Computed values

compound & case & functional & remark & result \\
\hline
amorphous As2Se3 & reaction As-Se + HCl → As-Cl + H-Se of one molecule with one As-Se bond, at one 2.42 Å bond picked for a low transition state, with the attacked As bonded to 3 Se, and the leaving Se to 2 As at an angle of 105° to the bond & r²SCAN+rVV10 & barely checked against measurements; a learned potential made the glass; probably about 0.2 eV too low, to judge by coupled cluster on molecules; the attacked bond doesn't fully break & TS energy (relative to the isolated molecule and bare glass) 0.29 eV; barrier height from the molecule's lowest-energy configuration adjacent to the bond 0.66 eV \\
Si$_4$O$_5$N$_2$ glass & reaction Si-O + HBr → Si-Br + H-O of one molecule with one Si-O bond, one bond chosen for a low TS, 1.62 Å long, coordination 2 O + 2 N at the attacked Si and 2 Si at the leaving O, angle at that O 132° & PBE0-D3(BJ) on r²SCAN+rVV10 geometries & barely checked against measurements; a learned potential made the glass; probably about 0.2 eV too low, to judge by coupled cluster on molecules; the attacked bond doesn't fully break & TS energy (relative to the isolated molecule and bare glass) 0.46 eV; barrier height from the molecule's lowest-energy configuration adjacent to the bond 0.90 eV \\
Y$_2$Si$_2$O$_7$ glass & reaction Y-O + NH3 → Y-NH2 + H-O of one molecule with one Y-O bond, on average for 3 bonds taken as representative & rev-vdW-DF2 on r²SCAN+rVV10 geometries & barely checked against measurements; a learned potential made the glass; probably about 0.2 eV too low, to judge by coupled cluster on molecules; the search is unsure in glasses with a metal; at some sites the attacked bond doesn't fully break & TS energy (relative to the isolated molecule and bare glass) 2.56 eV \\
InN (0001) surface, 2×2, In adatoms, otherwise adsorbate-free & reaction GeH4(g) → GeH3* + H* (dissociative adsorption; GeH3 goes to the In rest atom and H to the In adatom) at an adatom and the nearest rest atom (bare In and bare In), 1.30 nm² surface cell & RPBE//r²SCAN+rVV10 & r2SCAN+rVV10 missed its lab check on barriers; its electronic state is in doubt; the path was followed in a higher electronic state & transition-state energy relative to the separated reactants 0.82 eV; activation energy of the reverse reaction 1.44 eV \\